DFT results

HSE06 hybrid DFT run on geikielite (MgTiO3) in R-3 finished: elastic constant C33 = 287 GPa, elastic constant C44 = 83.7 GPa, elastic constant C66 = 102 GPa
SCAN run on monoclinic ZrLi₂O₃ in C2/c finished: formation energy = -3.00 eV/atom [experiment: formation enthalpy -1762.3 kJ/mol, or -3.0442 eV/atom (298 K)]
B3LYP run on antifluorite Rb2O in Fm-3m finished: lattice constant a = 6.874 Å [experiment: a = 6.74 Å (fluorite, X-ray diffraction)]
HSEsol run on Rb4Ge(P2Se6)2 in Pca21 finished: formation energy = -0.63 eV/atom